Computed values

Measurements on NbN (phase not stated) find a work function of 3.92 eV. At the optB86b-vdW level, anti-NiAs-type NbN (11$\bar{2}$0) (8.9 Å thick layer) shows a WF of 4.12 eV.
At the GW (G0W0@PBEsol) level, CaY$_{2}$Te$_{4}$ (space group P2/m, No. 10) shows a calculated bandgap energy of 1.38 eV.
According to GGA-PBE, In$_{3}$PSb$_{2}$ (space group I$\bar{4}$m2, No. 119) has an E$_{f}$ of -0.12 eV atom⁻¹.
At the LDA level, a neutral Sn vacancy in Sn$_{2}$GeSiO$_{8}$ (space group Cmmm, No. 65) (calculated in a cell of 24 atoms) (remark: doubtful: the moment doesn't fit the electron count, so bands are partly filled on this k-mesh) shows a calculated width of the largest electronic gap close to E$_{F}$ of 1.005 eV and a calculated occupied-unoccupied gap of 0.000 eV.
According to r²SCAN+D3(BJ)-ATM, a Sb-on-Si substitution in ScInSi$_{2}$O$_{7}$ (space group C2, No. 5) (1/6 substitution) has a total spin magnetic moment of the cell of 1 μ_B and a maximum local spin moment of 0.226 μ_B.
According to GGA-PBE, Ta$_{4}$Nb$_{2}$C$_{3}$ (space group Cm, No. 8) has a DOS within ~0.4 eV of E$_{F}$ of 0.410 states/eV per atom.
At the LDA level, Si$_{2}$N$_{2}$O (010) (space group Cmc2$_{1}$, No. 36) (11.0 Å thick layer) shows an IP of 6.81 eV.
According to LDA, NiWO$_{4}$ (001) (space group P2/c, No. 13) (4.9 Å thick layer) (remark: doubtful) has a maximum local spin moment of 1.479 μ_B.